Calculated properties

| Crystal | System | Method | Remark | Mean bond length of O bound to 3 cations (at the surface) [Å] | Mean Bader charge of O bound to 3 cations (at the surface) [e] |
|---|---|---|---|---|---|
| freestanding GeO₂ thin film with (001) surfaces and 4 cation layers derived from the orthorhombic α-PbO₂-type structure (Pbcn) | indexed on a 4.3 × 5.3 × 4.8 Å cell, bare | r2SCAN+rVV10 | not checked against measurements | 1.91 | -1.27 |